Calculations on CdLi2GeO4 in I-4 with r2SCAN, averaged at 300 K yield a mean hole effective mass m_h* of 2.95 m₀.

With r2SCAN, we obtain for Cu2La2I in P-6m2 an E_form of -0.69 eV/atom.

With PBEsol, we obtain for Sn8GaGe in I-4 an average linear CTE at 300 K from full quasi-harmonic PBEsol calculations of 5.9 10⁻⁶/K and a PBEsol thermal expansion mode cancellation ratio −α_neg/α_pos at 300 K of 39 %.

Calculations on CaB2C6 in P6/mmm with r2SCAN, for the best-conducting or the mean polarisation yield a lowest plasmon excitation energy (polarization-averaged or polarized along the best-conducting direction) of 3.45 eV.

Calculations on AlInO2 in I-42d with a calculation of effective masses (r2SCAN on HSE06's structure, without spin-orbit coupling) yield an average effective mass of holes with the r²SCAN functional of 1.12 m₀, an electron DOS mass of 1.33 m₀, an electron effective mass in the lightest direction of 0.51 m₀, a largest principal value of the conduction-band effective mass tensor of 0.61 m₀, a vertical energy gap from the conduction band edge to the next band up of 1.40 eV and a density of states effective mass of holes m_dh of 1.56 m₀.

With PET-OMAD, harmonic (on a structure that the potential relaxed and DFT didn't), we obtain for Ba2KAsO in P4/mmm (element: Ba) a MLIP-predicted lowest ω_opt(Γ) (< 0 if imaginary) of -28 cm-1, a MLIP highest zone-center phonon frequency without the non-analytical correction of 324 cm-1, a lowest phonon frequency at cell-doubling wavevectors from a machine-learning potential (negative if imaginary) of -44 cm-1, a largest imaginary phonon frequency from a machine-learning potential (given as negative, 0 if none) of -44 cm-1 and a maximum phonon frequency (machine-learning potential) of 352 cm-1.

Calculations on Ca2C6Te in P-3m1 with PBE yield a volume of 14.9 A^3/atom.

With optB86b-vdW, we obtain for InMgAgI6 in R3 an E_form of -0.62 eV/atom.

With r2SCAN, we obtain for Hf2ScN in P63/mmc a magnetic moment of 0.00 Bohr magnetons per atom.

Calculations on orthorhombic lanthanum tantalate with r2SCAN+rVV10 yield an E_form of -3.56 eV/atom.

With r2SCAN+rVV10, we obtain for In2LaI5 in P21/m a volume of 39.3 A^3/atom.

With r2SCAN, we obtain for Sn3Ti5O in P63/mcm a theoretical bandgap of 0.00 eV.